Computed values

- Ba₅Al₅Si (space group P6̄m2), Sr-for-Ba substitution (Sr_{Ba}) (5-fold site), sublattice concentration 1/15: SevenNet-0 (machine-learned potential) substitution energy 0.09 eV
- SrPbSe2 (space group P4/mmm), (110) surface, 12.3 Å film: r2SCAN+SOC electron affinity 3.41 eV
- MoRu2 (space group P63/mmc), (0001) surface, 6.5 Å film: r2SCAN meta-GGA density of states within about 0.2 eV of the Fermi level 1.331 states/eV per atom
- Rb2KTlBr4 (space group P2/m), neutral Br vacancy (next to 2 K, 3 Rb and 1 Tl), 32-atom cell: DFT-LDA net spin moment of the cell 1 μB, largest spin moment on one atom 0.425 μB
- InCrS₃, neutral Cr-on-In antisite defect (Cr_{In}) in a sheet, calculated in a cell of 20 atoms: HISS (remark: doubtful) electron affinity 4.92 eV
- CdZnTe2 (space group C2), In substituting for Cd (site 2 of 3), 1 in 9: HSE06 hybrid DFT (remark: doubtful) substitution energy 1.32 eV
- Ge5SiC (space group Imm2): optPBE-vdW density of states within about 0.4 eV of the Fermi level 0.117 states/eV per atom
- ordered Cd₀.₈Hg₀.₂S₀.₄Se₀.₆ (space group Cm), neutral Se-site vacancy (V_{Se}) (next to 4 Cd), supercell size: 30 atoms, reference: pure elements: r2SCAN meta-GGA formation energy 3.00 eV
- Na₄NiPdCr₂F₁₄ (space group C2/m): PET-OMat-S (machine-learned potential) volume 13.5 Å³/atom
- Tl₂Cu₂HfS₄(010) surface (space group C2/m), 3.7 Å thick: r2SCAN meta-GGA mean distance to the nearest neighbour 2.419 Å, distance between the film's outermost nuclei 3.189 Å, shortest distance between two atoms 2.226 Å
- Nb₅Te₄ (space group I4/m), Zn-for-Nb substitution (Zn_{Nb}) (12-fold site), sublattice concentration 1/25: r2SCAN+D3(BJ)-ATM density of states within about 0.4 eV of the Fermi level 0.459 states/eV per atom
- Pd₁₄AuBi (space group P4/mmm), neutral Bi-on-Pd antisite defect (Bi_{Pd}) (site 5 of 5), calculated in a cell of 32 atoms: r2SCAN meta-GGA density of states within about 0.4 eV of the Fermi level 1.104 states/eV per atom
- elpasolite-type Cs₂NaAlF₆(110) surface, 9.1 Å thick: DFT (PBEsol) surface energy 0.38 J/m2
- Ni₂ZrGe₂(100) surface (space group P4/nmm), 7.6 Å thick: DFT (PBEsol) density of states within about 0.2 eV of the Fermi level 0.740 states/eV per atom
- Fr3KBr3Cl (space group Amm2): DFT (PBEsol) calculated band gap 3.79 eV
- MnCo₄Ga₃ (space group R3̄m), Ge-for-Ga substitution (Ge_{Ga}) (14-fold site), sublattice concentration 1/12: SevenNet-l3i5 (machine-learned potential) substitution energy 0.06 eV
- RbCl₂ (space group I4/mmm), Se-for-Cl substitution (Se_{Cl}) (6-fold site), sublattice concentration 1/20: DFT-LDA net spin moment of the cell 1 μB, largest spin moment on one atom 0.711 μB
- Rb2PdSSe (space group Imm2): HSE06 hybrid DFT calculated widest gap near the Fermi level 2.067 eV, calculated gap between filled and empty levels 2.067 eV
- hexagonal WSi2 (space group P6222), V substituting for Si, 1 in 18: r2SCAN meta-GGA substitution energy 0.76 eV
- Zr₄CoGa(101) surface (space group P4/mcc), 8.3 Å thick: vdW-DF3-opt1 (remark: doubtful: it includes the strain energy of another functional's geometry) surface energy 1.90 J/m2
- Ca₅Bi₃O₁₂ (space group P6̄2m): DFT-LDA density of states within about 0.4 eV of the Fermi level 0.157 states/eV per atom
- YCo₂Zn₁₀ (space group C2/m), neutral Zn-site vacancy (V_{Zn}) (14-fold site), supercell size: 26 atoms, reference: pure elements: SOGGA (remark: doubtful: it includes the strain energy of another functional's geometry) formation energy 1.57 eV
- CdSnHg₂Se₄(010) surface (space group Pmn2₁), 15.0 Å thick: N12 (remark: doubtful: it includes the strain energy of another functional's geometry) surface energy 0.08 J/m2
- AlB2-type TaB2 (space group P6/mmm), (10-11) surface, 16.6 Å film: rev-vdW-DF2 (remark: doubtful: it includes the strain energy of another functional's geometry) surface energy 1.87 J/m2
- ordered Hf₄.₅Ti₀.₅In (space group P4/mmm), Zr-for-Hf substitution (Zr_{Hf}) (site 2 of 4), sublattice concentration 1/18: r2SCAN meta-GGA substitution energy -0.13 eV
- ordered Zn₀.₂₅Cd₀.₅Hg₀.₂₅Te (space group P4̄2m): r2SCAN meta-GGA volume 33.5 Å³/atom
- beta-Ge3N4 (space group P63/m), (0001) surface, 7.7 Å film: r2SCAN meta-GGA surface energy 2.29 J/m2
- Y2Pd6B (space group P4/mmm), neutral Pd vacancy (13-fold site), 36-atom cell, from the pure elements: r2SCAN+SOC (remark: doubtful: it includes the strain energy of another functional's geometry) formation energy 1.97 eV
- La₆In₂CN (space group Fm3̄m): LAK volume 29.5 Å³/atom
- TaIrSi (space group Pnma), Cd-for-Ta substitution (Cd_{Ta}), sublattice concentration 1/8: r2SCAN meta-GGA lattice constant a 6.399 Å, lattice constant b 3.830 Å, lattice constant c 7.268 Å, mean distance from the doped site to its 15 nearest neighbours 2.986 Å, change in volume per atom 1.189 %
- HfNbTi₂O₈ (space group Pmm2), N-for-O substitution (N_{O}) (site 8 of 8), sublattice concentration 1/16: DFT-LDA (remark: doubtful: it includes the strain energy of another functional's geometry) substitution energy 2.85 eV
- Sr₃Ni₃Ga₄(112̄0) surface (space group R3m), 20.5 Å thick: DFT (PBEsol) calculated band gap 0.00 eV